Calculated properties

ordered Cs0.5K0.5F (P4/mmm)
functional: PBEsol
remark: doubtful: the cell and its end members may not have kept one structure
mixing energy relative to CsF and KF in the Fm-3m structure: 50.76 meV atom⁻¹